compound	case	functional	remark	result
clean tungsten (110) surface	reaction Hf(NEtMe)4 → C12H31HfN4* + H* (by C-H scission; Hf(NEtMe)4 = tetrakis(ethylmethylamido)hafnium) at a full inhibitor layer of butanal (bound by butanal → C4H7O* + ½ H2; 4.0 per nm²), less one molecule per cell,, in-plane cell area 1.48 nm², pressure of the gas 10 Pa	transition-state theory on r²SCAN+rVV10	not checked against measurements; a product has no bond to the surface, and might desorb; with estimated vibrations	log10 of the reverse rate constant in s⁻¹ at 250 °C 7.7
bare Mo(110)	reaction Ru(dmpd)2 → C14H21Ru* + H* (by C-H scission; Ru(dmpd)2 = bis(2,4-dimethylpentadienyl)ruthenium), 1.12 nm² cell, gas at 10 Pa	transition-state theory on r²SCAN+rVV10	this method missed its lab check on sticking probabilities	log10 of the reverse rate constant in s⁻¹ at 250 °C -3.5; log10 of the probability of reaction per gas-surface collision at 250 °C 0.0
clean copper (111) surface	reaction [C6H12S]H* + RuO4 → [C6H12S]ORuO2(OH)* at a full inhibitor layer of hexanethiol (bound by HexSH → C6H13S* + ½ H2; 6.1 per nm²), in-plane cell area 1.48 nm², pressure of the gas 10 Pa	transition-state theory on r²SCAN+rVV10	not checked against measurements; from a constrained structure, not a true saddle; other bonds change too; the top may be a constrained point on the way into the layer; with estimated vibrations	log10 of the reverse rate constant in s⁻¹ at 250 °C -11.7
AlN(0001) with 0.75 ML NH2 + 0.25 ML NH3 on the surface Al atoms	reaction N-H* + Mo(NMe2)4 → N-Mo(NMe2)3* + HNMe2 (Mo(NMe2)4 = tetrakis(dimethylamido)molybdenum), in-plane cell area 1.00 nm², pressure of the gas 10 Pa	transition-state theory on HSE06-D3(BJ)//r²SCAN+rVV10	r2SCAN+rVV10 missed its lab check on sticking probabilities; a lower path may exist; a structure isn't fully relaxed; crowded by its periodic images; its electronic state is in doubt; the polar slab has an unscreened field	log10 of the reverse rate constant in s⁻¹ at 250 °C -3.2
amorphous SiO2 surface bearing 4.1 OH groups per nm²	reaction [C4H9O3P]H* + HfCl4 → [C4H9O3P]HfCl3* + HCl at a full inhibitor layer of butylphosphonic acid (bound by BuPO3H2 + OH* → PC4H10O3* + H2O; 3.4 per nm²), in-plane cell area 1.45 nm², pressure of the gas 10 Pa	transition-state theory on ωB97M-V//r²SCAN+rVV10	not checked against measurements; a chelated product may be lower; an unconfirmed saddle; one patch of a glass that a learned potential made; the slab has a lower form; with estimated vibrations	log10 of the reverse rate constant in s⁻¹ at 250 °C 10.5
bare TiN(100)	reaction MoOCl4 → MoOCl3* + Cl* at a full inhibitor layer of butanal (bound by butanal → C4H7O* + ½ H2; 5.6 per nm²), less one molecule per cell,, 1.78 nm² cell, gas at 10 Pa	transition-state theory on rev-vdW-DF2//r²SCAN+rVV10	not checked against measurements; from a constrained structure, not a true saddle; other bonds change too; with estimated vibrations	log10 of the reverse rate constant in s⁻¹ at 400 °C 12.0
amorphous HfO2 surface bearing 6.7 OH groups per nm²	reaction Hf(NEtMe)4 → HfC12H32N4(H)* (in which the surface's O-H bond parts, with what it took from the surface in brackets; Hf(NEtMe)4 = tetrakis(ethylmethylamido)hafnium) at a full inhibitor layer of bis(dimethylamino)dimethylsilane (bound by SiMe2(NMe2)2 + H* → SiC4H12N* + C2H7N; 1.7 per nm²), in-plane cell area 1.19 nm², pressure of the gas 10 Pa	transition-state theory on optB88-vdW//r²SCAN+rVV10	not checked against measurements; a product has no bond to the surface, and might desorb; one patch of a glass that a learned potential made; with estimated vibrations	log10 of the reverse rate constant in s⁻¹ at 250 °C 11.9
β-Si3N4(0001) with 6.0 OH and 6.0 NH per nm², carrying the product of O-H* + Ru(EtCp)2 → O-Ru(EtCp)* + EtCpH	reaction Ru(EtCp)* + H2 → RuH(EtCp)* + H* (with that H on an atom that held the fragment), in-plane cell area 1.50 nm², pressure of the gas 10 Pa	transition-state theory on HSE06-D3(BJ)//r²SCAN+rVV10	not checked against measurements; the slab has a lower form	log10 of the reverse rate constant in s⁻¹ at 250 °C 8.0
bare C54-TiSi2(001) slab	reaction MoCl5 → MoCl4* + Cl* at a full inhibitor layer of butylphosphonic acid (bound by BuPO3H2 → PC4H10O3* + H*; 3.8 per nm²), less one molecule per cell,, in-plane cell area 1.57 nm², pressure of the gas 10 Pa	transition-state theory on r²SCAN+rVV10	not checked against measurements; an unconfirmed saddle; other bonds change too; the slab has a lower form; with estimated vibrations	log10 of the reverse rate constant in s⁻¹ at 400 °C 6.2; log10 of the probability of reaction per gas-surface collision at 400 °C 0.0
clean ruthenium (0001) surface	reaction Ru(PhEt)(Et-chd) → Ru(PhEt)* + Et-chd* (Ru(PhEt)(Et-chd) = (1-ethyl-1,4-cyclohexadiene)(ethylbenzene)ruthenium) at a full inhibitor layer of (dimethylamino)trimethylsilane (bound by SiMe3(NMe2) → SiC5H14N* + ½ H2; 1.9 per nm²), in-plane cell area 1.57 nm², pressure of the gas 10 Pa	transition-state theory on rev-vdW-DF2//r²SCAN+rVV10	not checked against measurements; a spectator ligand has slipped on or left its metal; from a constrained structure, not a true saddle; the inhibitors move aside, over an unknown barrier; with estimated vibrations	log10 of the reverse rate constant in s⁻¹ at 250 °C -11.2
hydroxylated (0001) face of hexagonal wurtzite ZnO with OH in bridging positions at 5.6 groups per nm²	reaction MoO2Cl2 → MoO2Cl* + Cl*, in-plane cell area 1.08 nm², pressure of the gas 10 Pa	transition-state theory on r²SCAN+rVV10	this method missed its lab check on sticking probabilities; a higher saddle may lie on the way; a lower path may exist; other bonds change too; the polar slab has an unscreened field	log10 of the reverse rate constant in s⁻¹ at 250 °C 10.3
amorphous Al2O3 surface bearing 7.2 OH groups per nm²	reaction O-H* + Hf(NMe2)4 → O-Hf(NMe2)3* + HNMe2 (Hf(NMe2)4 = tetrakis(dimethylamido)hafnium) at a full inhibitor layer of acetic acid (bound by AcOH + OH* → C2H3O2* + H2O; 5.4 per nm²), in-plane cell area 1.11 nm², pressure of the gas 10 Pa	transition-state theory on optB88-vdW//r²SCAN+rVV10	not checked against measurements; a surface atom is drawn up, over an unknown barrier; one patch of a glass that a learned potential made; the reference layer relaxed to a lower form; the slab has a lower form; with estimated vibrations	log10 of the reverse rate constant in s⁻¹ at 250 °C 7.6
Cu native-oxide surrogate, Cu2O(100) with 5.6 bridging OH per square nanometer	reaction [C4H9S]* + MoCl5 → Cl* + [C4H9S]MoCl4 at a full inhibitor layer of butanethiol (bound by BuSH + OH* → C4H9S* + H2O; 5.6 per nm²), in-plane cell area 1.43 nm², pressure of the gas 10 Pa	transition-state theory on rev-vdW-DF2//r²SCAN+rVV10	not checked against measurements; a higher saddle may lie on the way; a surface atom is drawn up, over an unknown barrier; from a constrained structure, not a true saddle; includes a rearrangement of the surface; other bonds change too; the top may be a constrained point on the way into the layer; with estimated vibrations	log10 of the reverse rate constant in s⁻¹ at 400 °C 6.2